Task: estimate the r²SCAN+D3(BJ)-ATM result for ordered BaZn₁.₅Cd₀.₅O₃ (C2).
Answer: energy of formation -1.98 eV per atom

Task: estimate the B3PW91 result for TiMgN₂ (R3̄m) (pressurized to 4.5 GPa).
Answer: calculated band gap 1.71 eV